DFT results

Cr2Ir (Fd-3m) / HSEsol / N(E) within ~0.4 eV of EF 0.512 states/eV per atom
A15 Nb₃Sn, Cr at the Nb position, 1 out of 24 / MS-B86bl / N(E) within ~0.4 eV of EF 1.044 states/eV per atom / DOS spin polarization near EF -8.26 % / M_tot per cell 3.441 Bohr magnetons / largest local magnetic moment (spin contribution) 2.415 Bohr magnetons
Sc₈As₄S₃ (C2/m, no. 12), Zr at the Sc position (next to 2 As and 3 S), 1 out of 16 / PBEsol / N(E) within ~0.4 eV of EF 0.408 states/eV per atom
Cu3InO6 (C2/m), Au substituting for Cu (4-fold site), 1 in 9 / HISS / N(E) within ~0.4 eV of EF 0.000 states/eV per atom / M_tot per cell 12 Bohr magnetons / largest local magnetic moment (spin contribution) 1.144 Bohr magnetons